First-principles data

DFT-LDA predicts that Mn1 Ni4 Pt1 Ru2 (P4/mmm, #123) (using the MnFe₂PtNi₄ cell parameters) has a DOS within ~0.2 eV of E_F of 1.342 states/eV per atom, a spin polarization ratio near the Fermi energy of 10.70 %, a max. atomic spin moment m_s of 1.542 μB, a spin-orbit-induced magnetic anisotropy energy (positive for an easy axis) of 0.065 meV/atom, a MAE per unit volume (positive for easy-axis anisotropy) of 0.945 MJ/m³ and a local orbital moment on the most magnetic species of 0.029 μB.
DFT (PBEsol) gives Ru8Si (I4/mmm) (-2.4% uniaxial strain along [110]) a DOS within ~0.2 eV of E_F of 0.915 states/eV per atom, an E_strained − E_unstrained of 7.783 meV/atom and a uniaxial stress (+ tensile, − compressive) of -7.794 GPa.
HSE06 hybrid DFT gives Ga1 Ir1 Li1 Ni1 (F4̄3m, #216) a DOS within ~0.2 eV of E_F of 0.241 states/eV per atom and an average v_F of 9.484 10⁵ m/s.
r2SCAN meta-GGA gives In1 V3 (P4/mmm, #123) (using the Nb₃In cell parameters) a DOS within ~0.2 eV of E_F of 1.277 states/eV per atom and an average v_F of 1.802 10⁵ m/s.